Calculated properties

At the SCAN level, TiCrSn₂O₈ in Immm, No. 71 shows a net magnetization of 0.17 μ_B/atom.
At the PBEsol level, Ga₆P₃As₂Sb in P-4m2, No. 115 shows a C13 of 51.41 GPa, a C33 of 114.9 GPa, a C44 of 54.96 GPa, a VRH Poisson's ratio of 0.245, a Vickers hardness (empirical model) of 6.725 GPa and a polycrystalline longitudinal elastic wave velocity vl of 5.203 km s⁻¹.